r2SCAN run on Be6C2O3 (P1, no. 1), no spin finished: calculated smallest direct gap = 1.40 eV
r2SCAN run on PaUOs4 (F-43m, no. 216) finished: volume = 17.9 Å³ per atom